Simulation summary

RPBE predicts that Zn3O4 (Fd-3m) has a density of states N(E) averaged over approximately E_F ± 0.4 eV of 0.869 states/eV per atom.